Task: estimate the r2SCAN+rVV10//rev-vdW-DF2 result for CH2NH2(ads) → CH2(ads) + NH2(ads) on Ru(0001) (remark: not checked against measurements).
Answer: surface reaction energy ΔE, each adsorbate in its own cell -0.49 eV

Task: estimate the r2SCAN on HSE06 geometries result for Mg on Si's site in alpha-quartz SiO2 (P3221) (charge -1, spin 1/2, about C1 symmetry, nucleus: Si with 4 O at 1.60 to 1.65 Å, 1.65 Å from the atom with the most spin) (remark: HSE06, which gave the structure, may spread the hole too far; the isotropic part lacks core polarization).
Answer: ²⁹Si isotropic hf coupling (Axx + Ayy + Azz)/3 31.1 MHz and anisotropic ²⁹Si hyperfine constant b (A∥ = a + 2b) -0.83 MHz

Task: estimate the harmonic transition-state theory on optB88-vdW//rev-vdW-DF2 result for the loss of one Cl atom from adsorbed MoCl4 to the Mo(110) surface, leaving MoCl3* and Cl*, at a hydrogen precoverage of 5.3 atoms per nm² (1.12 nm² cell) (remark: the same calculation in rev-vdW-DF2 missed its lab check on clean surfaces' barriers; the barrier may be too low, as DFT didn't follow the whole path; may be too fast, as any rise to the separated fragments isn't counted).
Answer: log₁₀ of the reaction probability per gas-surface collision at 300 °C, without blocking by the layer 0.0

Q: What does r2SCAN give for an interstitial N atom in monoclinic zirconium(IV) oxide (P21/c) (charge +1, C1 symmetry, local vibrational mode: the only one) (remark: its lab check passed, but had no case like this)?
A: The ν_harm(¹⁵N) − ν_harm(¹⁴N) for isotopic substitution of the defect N is -15.3 cm-1 and the change in harmonic vibrational frequency on ¹⁸O labelling of one ¹⁶O lying 1.45 Å from the N of the defect is -14.8 cm-1.

Q: What does r2SCAN give for V_O + 2 F near the amorphous SiO2/amorphous InGaZnO4 interface, model 2 (0.5 Å into the amorphous InGaZnO4 from interface 2) (remark: one site in one model; the defect moves or rebonds away from this site; a lower structure may be missing; not checked against measurements)?
A: The EB (bound if positive) relative to 2 separate interstitial F atoms at 5.4 Å in a-SiO2, for EF = E_VBM(a-InGaZnO4) is 2.80 eV, the binding energy (positive if bound) relative to 2 separate atoms of interstitial F 5.4 Å into the amorphous SiO2, Fermi level at mid-gap of amorphous InGaZnO4 is 4.31 eV and the EB (bound if positive) relative to 2 separate interstitial F atoms at 5.4 Å in a-SiO2, for EF = E_CBM(a-InGaZnO4) is 5.19 eV.

Task: estimate the HSE06 result for H_i near the interface of nitrided SiO2 with polar-face 4H-SiC (1.0 Å into the amorphous SiO2 from interface 2, the C face, (000-1), of 4H-SiC against nitrided SiO2, bonded to 1 O at charge +1, bonded to 1 O at charge -1) (remark: one site in one model).
Answer: spin-only total magnetic moment of the supercell, charge state +1 0.00 μB, minimum bond length at the H atom (H–O bond), charge state +1 1.028 Å and IAO-based partial atomic charge on H at total charge +1 0.39 e

Task: estimate the HSE06 result for O-vacancy defect near the interface of an amorphous Al2O3 film on amorphous InGa3Zn2O8 (2.8 Å into the amorphous InGa3Zn2O8 from interface 2, at a site bonded to 3 Ga + 1 Zn) (remark: one site in one model).
Answer: spin-only total magnetic moment of the supercell, charge state +2 0.00 μB and closest Zn···Ga approach across the vacancy at charge state +2 3.73 Å

Q: What does r2SCAN+rVV10 give for Cd single atom + V_Se(top) + V_Se(bottom), same column, in free-standing 1H-WSe2 monolayer (where it lands, in a periodic sheet of 79 atoms)?
A: The HOMO energy relative to the vacuum level on the atom's side is -5.33 eV and the LUMO level, with the atom-side vacuum level as zero is -4.18 eV.

Task: estimate the BEEF-vdW on rescaled rev-vdW-DF2 geometries result for In_Ni in δ-Ni2Si(100) (Ni-terminated, 4.4 Å below the surface) (axes b < a < c) (remark: the same calculation in rev-vdW-DF2 missed its lab check on pure metals; the clean slab may be magnetic).
Answer: incorporation energy of In in place of Ni (In supplied by gaseous InH3 minus 3/2 H2, removed atom added to the ferromagnetic Ni crystal) 0.64 eV

Q: What does ωB97M-V//ωB97X-D3(BJ) give for gaseous HO2 (name: hydroperoxyl radical) (remark: not checked against measurements)?
A: The VIE is 11.53 eV, the EA_vert is 0.41 eV and the negative-ion vertical detachment energy is 1.35 eV.

Q: What does rev-vdW-DF2//r2SCAN+rVV10 give for Hf(NMe2)4 adsorbed on a free monolayer of WS2 (coverage 0.72 per nm², intact) (remark: not checked against measurements)?
A: The adsorption energy E_ads (negative = exothermic) is -0.67 eV.

Q: What does ωB97M-V/SMD//B3LYP-D4 with no outer waters give for the [SnF3(OH)2(H2O)]⁻ anion in water (octahedral, singlet)?
A: The Sn–F Wiberg bond index (min) is 0.44, the largest Wiberg index of any bond between tin and fluorine is 0.46, the Wiberg bond order of the Sn–hydroxide bond is 0.61 and the Wiberg bond index for Sn–O(aqua) is 0.26.